DFT (r2SCAN) predicts that B in an interstitial site at the commensurate IrAl(110)/TaN(0001) interface, TaN in the WC-type structure with Ta termination (most stable interstitial site, one solute atom per 1.14 nm², matched at 9:16 surface cells, rotated by 5.9°, TaN strained by -0.4% and -4.2%) (remark: not checked against measurements; an idealized interface, with no sites tried inside the TaN) has an energy change on segregation from an interstitial site in bulk IrAl (negative if energetically favourable) of -4.22 eV.